Within DFT-r2SCAN, Y$_{2}$W$_{2}$O$_{9}$ (#60) is found to have an energy separation between the two highest valence bands of 0.00 eV. Within r²SCAN+rVV10, Ca2O(OH)2 (P-3m1) is found to have an energy separation between the two highest valence bands of 0.00 eV. Within r²SCAN+rVV10, NaLuP2Se6 (P-31c) is found to have an energy separation between the two highest valence bands of 0.00 eV. Within r²SCAN+rVV10, Rb$_{3}$Pm$_{2}$ErS$_{6}$ (#12) is found to have an energy separation between the two highest valence bands of 0.00 eV. Within DFT-r2SCAN, Rb$_{2}$OsO$_{2}$F$_{4}$ (#12) is found to have an energy separation between the two highest valence bands of 2.13 eV. K3La3CeSe8 (No. 166) was studied in r²SCAN+rVV10, where its energy separation between the two highest valence bands equals 0.00 eV. NaLiPbBr$_{4}$ (#74) was studied in r²SCAN+rVV10, where its energy separation between the two highest valence bands equals 0.12 eV. Within DFT-r2SCAN, La$_{5}$YN$_{6}$ (#12) is found to have an energy separation between the two highest valence bands of 0.01 eV. Within DFT-r2SCAN, SrGa$_{2}$O$_{4}$ (#40) is found to have an energy separation between the two highest valence bands of 0.19 eV. calcite LuBO$_{3}$ (#167) was studied in DFT-r2SCAN, where its energy separation between the two highest valence bands equals 0.39 eV. Within DFT-r2SCAN, Sm(IO$_{3}$)$_{3}$ (#14) is found to have an energy separation between the two highest valence bands of 0.00 eV. RbKTe2 (P-62m) was studied in r²SCAN+rVV10, where its energy separation between the two highest valence bands equals 0.00 eV. Rb$_{6}$I$_{2}$BrCl$_{3}$ (#12) was studied in r²SCAN+rVV10, where its energy separation between the two highest valence bands equals 0.05 eV. Within DFT-r2SCAN, B$_{4}$PoO$_{8}$ (#15) is found to have an energy separation between the two highest valence bands of 0.16 eV. Mg2Be3(PO4)3(OH)·6H2O (P63) was studied in DFT-r2SCAN, where its energy separation between the two highest valence bands equals 0.00 eV. Within r²SCAN+rVV10, C$_{18}$H$_{6}$F$_{18}$N$_{2}$ (#2) is found to have an energy separation between the two highest valence bands of 0.02 eV.